{"formula": "zinc-blende GaSb", "sg": "F-43m", "case": "P on Sb's site, neutral", "xc": "PBEsol", "d(P–Ga) for the 4 closest Ga atoms [Å]": 2.45}
{"formula": "reaction 2 TiSi(s) + SiH2Cl2(g) → 3/2 TiSi2(s) + 1/2 TiCl4(g) + H2(g)", "xc": "rev-vdW-DF2", "remark": "this method missed its lab check, putting depositions too far uphill", "electronic energy of reaction [eV]": -0.42, "reaction free energy at 200 °C with each gas at 1 bar [eV]": -0.69, "reaction free energy at 300 °C with each gas at 1 bar [eV]": -0.74, "reaction free energy at 400 °C with each gas at 1 bar [eV]": -0.79}
{"formula": "GeO2 film on the Ge(001) substrate in model 2", "case": "O atom (bonded to 2 Ge at 1.75 Å with an angle of 132°; 3.6 Å from the defect's centre; 1.0 Å into the Ge from the interface) at a Ge dangling bond (backed by two O and one Ge) (charge -1; 1.5 Å into the amorphous GeO2 from the interface) in a stack", "xc": "HSE06", "remark": "one small model of the interface", "q_O (IAO, ground state) [e]": -0.81}
{"formula": "amorphous ternary oxide containing indium and zinc in a mole ratio of 5 to 1", "case": "Zn atom (bonded to 3 O; to 4 O without the defect; 1.71 Å from the defect) at an O vacancy (charge 0; the missing O was bonded to 1 In and 2 Zn; nearest metals In at 1.7 Å, Zn at 1.7 Å, Zn at 2.6 Å, In at 3.5 Å and In at 3.6 Å)", "xc": "HSE06 on r2SCAN geometries", "remark": "such values missed their lab check; a learned potential made the glass", "⁶⁷Zn quadrupolar coupling constant C_Q [MHz]": 18.7}
{"formula": "diamond cubic silicon", "case": "Si_{i}, charge +1, spin 1/2, about C3v symmetry, nucleus: Si with 4 Si at 2.38 to 2.39 Å, 2.79 Å from the atom with the most spin", "xc": "PBEsol on HSE06 geometries", "remark": "this charge is never the stable one", "net spin within the atom's Voronoi cell [electrons]": 0.014}
{"formula": "unsupported 8-cation-layer Hf0.5Zr0.5O2 (100) slab cleaved from the monoclinic P21/c phase", "case": "Hf planes alternating with Zr planes, no capping or adsorbates", "xc": "HSE06 on r2SCAN+rVV10 geometries", "remark": "not checked against measurements; the k-mesh can miss a band edge", "electron affinity measured from the bulk EC to the mean of the two surface vacuum levels [eV]": 3.21}
{"formula": "SiHCl2(a) → SiCl2(a) + H(a) on the Si-terminated (110) face of Mo5Si3", "xc": "harmonic transition-state theory on r2SCAN+rVV10//rev-vdW-DF2", "remark": "the same calculation in rev-vdW-DF2 missed its lab check on barriers", "lg(k_fwd/s⁻¹) at 200 °C": 5.5, "lg(k_fwd/s⁻¹) at 300 °C": 6.9, "lg(k_fwd/s⁻¹) at 400 °C": 7.8, "300 °C reverse rate constant per site at unit coverages, log10(k/s⁻¹)": 5.5}
{"formula": "fluorinated monoclinic ZrO2(001), with 7.5 bridging F per nm², after adsorbing 5.6 HF per nm²", "case": "removal of one surface atom as H2O(g), 1.07 nm² cell", "xc": "HSE06//r2SCAN+rVV10", "remark": "not checked against measurements; a rebuilt layer, which a real surface needn't reach; an upper bound", "E_rem, lowest value among the sites found, any ligands sourced from the surface [eV]": 0.75}
{"formula": "Mo(110)-(2×1) with 0.5 ML of O in threefold hollow sites", "case": "C atom (bonded to 2 H and 2 C; one of 2 alike) of intact adsorbed BuNH2, surface concentration Γ = 0.89 nm⁻²", "xc": "r2SCAN ΔSCF on r2SCAN+rVV10 geometries", "remark": "its lab check passed, but had no case like this; the hole is probably overscreened in this small cell", "C 1s binding energy (referenced to the Fermi level, calibrated to one measured line) [eV]": 285.10}
{"formula": "wet-etch step in which HF and H3O⁺ in water jointly break the Si-O bond of the SiO2 cluster model Si(OSiH3)2Cl-OSiH3", "case": "explicit solvation by 3 extra waters, 1 molar etchant in preassociated form, associative channel", "xc": "LC-ωPBE-D3(BJ)/SMD//B3LYP-D4", "remark": "this method missed its lab check", "relative Gibbs energy of the pre-reactive complex (25 °C, separated reactants as zero) [kJ/mol]": 42.6, "ΔG‡(TS1) vs. separated reactants (Si–F formation + H transfer, 25 °C) [kJ/mol]": 74.3, "ΔG for forming the first intermediate, an adduct, from the separate reactants at 25 °C [kJ/mol]": 64.2, "ΔG(separated reactants → adduct Int2) at 25 °C [kJ/mol]": 54.6, "Gibbs energy ΔG of the post-reactive complex relative to the reactants at infinite separation (25 °C) [kJ/mol]": 33.4}
{"formula": "adsorbed NO on the O-terminated TiN(111) surface, where O fully occupies the next N layer and every third O carries one H", "case": "undissociated, 1.08 molecules/nm²", "xc": "r2SCAN+rVV10", "remark": "an idealized termination; a bond of the surface opens", "adsorption-induced deformation energy of the surface [eV]": 3.72, "energy cost of distorting the adsorbate from its free geometry to its adsorbed geometry [eV]": 2.12, "interaction energy of the deformed adsorbate and surface [eV]": -7.99, "nonlocal correlation contribution to the adsorption energy (dispersion) [eV]": -0.02, "change in zero-point energy upon adsorption [eV]": 0.05, "highest-frequency harmonic mode of the adsorbate [cm^-1]": 963}
{"formula": "O vacancy in low-density a-InGaZnO4 (density 5.24 g/cm³)", "case": "168-atom model no. 2", "xc": "r2SCAN", "remark": "a learned potential made the glass; not checked against measurements", "long-range diffusion barrier relative to the most stable site, q = +2 [eV]": 1.40}
{"formula": "amorphous SiO2 with 4.1 OH per nm²", "case": "gain peak (mostly the O-H stretch of hydrogen-bonded OH bonded to Si; the higher in wavenumber of 2 such) in the infrared difference spectrum (after less before, reacting groups only, field normal to the surface, 20 cm-1 line width) of the step O-H* + Hf(NEtMe)4 → O-Hf(NEtMe)3* + HNEtMe, 1.5 nm² cell", "xc": "r2SCAN+rVV10", "remark": "such values missed their lab check in r2SCAN+rVV10; one small patch, and a learned potential made the glass; the product may have lower forms", "harmonic vibrational wavenumber ν̃ [cm^-1]": 3440}
{"formula": "non-crystalline In–Ga–Zn oxide with [In]:[Ga]:[Zn] = 2:3:1", "case": "In atom (bonded to 6 O; 3.59 Å from the defect) at an O vacancy holding two H (charge +2; as one H on metal and a hydroxyl; the missing O was bonded to 1 In and 2 Ga; nearest metals Ga at 2.0 Å, In at 2.0 Å, Ga at 2.5 Å, Zn at 3.5 Å and Ga at 3.5 Å)", "xc": "HSE06 on r2SCAN geometries", "remark": "such values missed their lab check, which had only other elements; a learned potential made the glass; the sign means little, as η is near 1", "quadrupole coupling constant C_Q of ¹¹⁵In [MHz]": -113}
{"formula": "gas-phase dissociative electron attachment e⁻ + SiH2MeCl → SiHMeCl + H⁻", "xc": "PBE0-D3(BJ)//ωB97X-D3(BJ)", "remark": "not checked against measurements", "thermodynamic energy threshold E_thr at 0 K [eV]": 3.14}
{"formula": "(100) 180° domain wall in orthorhombic Pca21 HfO2", "case": "with the tetragonal pattern kept and the polar layers in register", "xc": "LDA on r2SCAN+rVV10 geometries", "remark": "not checked against measurements", "domain wall formation energy per unit area [mJ/m²]": 266.3, "barrier for the whole wall to move one step, with oxygen staying in its cation tetrahedron [mJ/m²]": 118.6}
{"formula": "gaseous AsBr3", "case": "name: arsenic tribromide", "xc": "r2SCAN-D4//ωB97X-D3(BJ)", "remark": "this method's mean absolute error is over its lab check's limit", "vertical IE [eV]": 9.83}
{"formula": "amorphous Al2O3 with 7.2 OH/nm², functionalized by O-H* + MoOCl4 → O-MoOCl3* + HCl", "case": "reaction MoOCl3* + H2 → MoHOCl2* + HCl, 1.11 nm² supercell", "xc": "r2SCAN+rVV10", "remark": "one patch of a glass that a learned potential made; the slab has a lower form", "Bader net atomic charge of the reacting Mo at the saddle point [e]": 2.49, "Bader net atomic charge of the reacting Cl at the saddle point [e]": -0.77}
{"formula": "gaseous SiH(OCH3)2(CH2CH2CH3)", "xc": "ωB97X-D3(BJ)", "dipole moment [D]": 0.96}
{"formula": "AbA/BcB/CaC-stacked 3-layer MoSe2", "case": "registry given bottom first, anions in caps, applied Ez = D/ε0 with z pointing up, frozen ions, vacuum potential offset is upper side minus lower side, applied ramp subtracted", "xc": "LDA", "remark": "not checked against measurements", "potential jump in a 2 V/nm applied perpendicular field [mV]": 3246.5}
{"formula": "gas-phase dissociative ionization e⁻ + SnMe2 → SnMe + CH3⁺ + 2 e⁻", "xc": "B2GP-PLYP-D3(BJ)//ωB97X-D3(BJ)", "remark": "not checked against measurements", "thermodynamic energy threshold E_thr at 0 K [eV]": 12.09}
{"formula": "rutile SnO2", "sg": "P42/mnm", "case": "Sb on Sn's site next to a vacancy of O, charge +1", "xc": "r2SCAN", "remark": "the vacancy's electrons may be shared out unevenly", "⟨q_Bader⟩ over 2 O atoms at 3.2 Å from the defect centre [e]": -1.27, "⟨q_Bader⟩ over 2 O atoms at 3.7 Å from the defect centre [e]": -1.27, "net atomic charge from Bader analysis for one O atom 4.0 Å from the center of the defect [e]": -1.27, "net atomic charge from Bader analysis for one Sn atom 4.1 Å from the center of the defect [e]": 2.57}
{"formula": "isolated Kr⁰–Sn⁰ atom pair", "case": "pair energy minus the sum of the isolated-atom energies, lowest state found", "xc": "scalar-relativistic Hartree-Fock", "remark": "not checked against measurements", "interaction energy at a separation of 2.2 Å [eV]": 3.234, "interaction energy at a separation of 2.4 Å [eV]": 1.702, "interaction energy at a separation of 2.6 Å [eV]": 0.908, "interaction energy at a separation of 2.8 Å [eV]": 0.488, "interaction energy at a separation of 3 Å [eV]": 0.262, "interaction energy at a separation of 3.25 Å [eV]": 0.120}
{"formula": "aqueous cleavage of the Ti-N bond of Ti(NH2)3-NHTi(NH2)3 (a cluster model of a nitrogen-rich nitride of Ti) by HCl", "case": "3 additional explicit water molecules, 1 M preassociated etchant, direct pathway without adduct formation", "xc": "r2SCAN-D4/SMD//B3LYP-D4", "remark": "this method missed its lab check; includes the metal's uptake of water; the metal may hold too few waters; forms with a further bridge, which can be much lower, were left out", "relative Gibbs energy of the pre-reactive complex (25 °C, separated reactants as zero) [kJ/mol]": -280.5, "relative free energy of the TS (Ti-Cl formation and Ti-N cleavage, separated reactants = 0, 25 °C) [kJ/mol]": -228.2, "Gibbs energy ΔG of the post-reactive complex relative to the reactants at infinite separation (25 °C) [kJ/mol]": -271.3}
{"formula": "interstitial H in amorphous In-Ga-O with an In/Ga atomic ratio of 1/5", "case": "total charge 0, hydroxyl O with neighbours Ga (1.86 Å) and In (2.14 Å), 2.52 Å between H and the next O", "xc": "r2SCAN", "remark": "a learned potential made the glass", "d(O–H) [Å]": 0.994, "Bader atomic charge of H [e]": 0.50}
{"formula": "amorphous ternary oxide containing indium and zinc in a mole ratio of 2 to 1", "case": "O atom (bonded to 3 In and 1 Zn; 3.71 Å from the defect) at an O vacancy holding two H (charge 0; as two H on metals; the missing O was bonded to 4 In; nearest metals In at 2.1 Å, In at 2.2 Å, In at 2.7 Å, In at 3.0 Å and In at 3.5 Å)", "xc": "r2SCAN", "remark": "such values missed their lab check; a learned potential made the glass; the structure isn't a minimum in HSE06; the sign means little, as η is near 1", "¹⁷O C_Q [MHz]": 2.66, "asymmetry ηQ of the quadrupole coupling tensor": 0.93}
{"formula": "amorphous ternary oxide containing indium and gallium in a mole ratio of 3 to 1", "case": "O atom (bonded to 4 In at 2.11 to 2.60 Å), non-defective cell, melt-quench realization 2", "xc": "HSE06 on r2SCAN geometries", "remark": "such values missed their lab check; a learned potential made the glass", "¹⁷O C_Q [MHz]": 2.78}
{"formula": "Wulff shape of brookite (Pbca) TiO2", "case": "long axis a, with water at a chemical potential of -1.0 eV from a free molecule's energy at 0 K, built from the faces (001), (010), (100), (111), (210)", "xc": "r2SCAN+rVV10", "remark": "not checked against measurements", "area share of the (210) faces [%]": 24, "area share of the (111) faces [%]": 33, "area share of the (001) faces [%]": 20, "area share of the (010) faces [%]": 7, "area share of the (100) faces [%]": 16}
{"formula": "one arsenic atom substituting for silicon in the uppermost plane of the silicon-terminated (112) face of tetragonal MoSi2", "xc": "rev-vdW-DF2", "height h of As above the top atoms of the bare surface [Å]": 0.37, "off-centre displacement of the arsenic atom [Å]": 0.37, "shortest d(As–Si) [Å]": 2.51, "shortest d(As–Mo) [Å]": 2.71, "Bader net atomic charge Q(As) [e]": -0.27, "maximum displacement of the host atoms [Å]": 0.12}
{"formula": "aqueous-phase reaction between Br2 and In(OH)2(PH2)(H2O) forming PH2Br and InBr(OH)2(H2O)", "case": "undissociated species, c = 1 mol/L, pure H2O as implicit solvent only", "xc": "ωB97M-V/C-PCM//B3LYP-D4", "remark": "checked against only a few measurements", "ΔG_rxn at 25 °C [kJ/mol]": -193.5}
{"formula": "gas-phase reaction Mo(acac)3 → Mo(acac)2(CH3) + CH3C(O)CHCO", "case": "acac: acetylacetonate", "xc": "transition-state theory on PBE0-D3(BJ) with Lindemann falloff", "remark": "the same calculation in ωB97M-V missed its lab check on main-group rates; the saddle lies below the separated products; a bond opens before this saddle, over an unknown barrier", "lg(k_upper / s⁻¹) at 300 °C, 100 Pa of N2": -9.9}
{"formula": "ZnO:Hf (P6₃mc) with [Hf] = 5.9×10²⁰ cm⁻³ (1.39% of Zn sites)", "case": "periodic dopants in charge state q = 0, undoped lattice parameters from r2SCAN, w/o SOC", "xc": "TASK on r2SCAN geometries", "remark": "the same calculation in HSE06 missed its lab check", "calculated ΔEg on doping (host-like band edges) [eV]": -0.070}